Formula & Symmetry & Case & Functional & Result \\
\hline
cubic GdPd$_2$In & Fm$\bar{3}$m & biaxially strained by +2% in the (001) plane, cell otherwise fixed & optB88-vdW+U & D(E) averaged from about 0.2 eV below to about 0.2 eV above E$_F$ 0.585 states/eV per atom; mean Fermi speed 6.309 10⁵ m/s; spin polarisation of the electronic states near the Fermi level 3.90 %; maximum spin magnetic moment on a single atom 6.915 Bohr magnetons; E$_{strain}$ 9.688 meV/atom; mean in-plane stress σ$_∥$ (positive = tensile) 3.940 GPa \\
MoSi2-type Au$_2$Al & I4/mmm & - & LDA & D(E) averaged from about 0.2 eV below to about 0.2 eV above E$_F$ 0.233 states/eV per atom; mean Fermi speed 11.58 10⁵ m/s \\
hexagonal YNiSi & P6$_3$/mmc & - & r2SCAN & D(E) averaged from about 0.2 eV below to about 0.2 eV above E$_F$ 0.849 states/eV per atom; Hill shear modulus 44.81 GPa; isotropic Young's modulus in the Voigt–Reuss–Hill (VRH) scheme 118.8 GPa; C$_{11}$ 189.7 GPa; C$_{12}$ 102.7 GPa; C$_{13}$ 85.28 GPa \\
tetragonal LaRh$_2$B$_2$N & I4/mmm & - & r2SCAN+D3(BJ)-ATM & D(E) averaged from about 0.2 eV below to about 0.2 eV above E$_F$ 0.160 states/eV per atom \\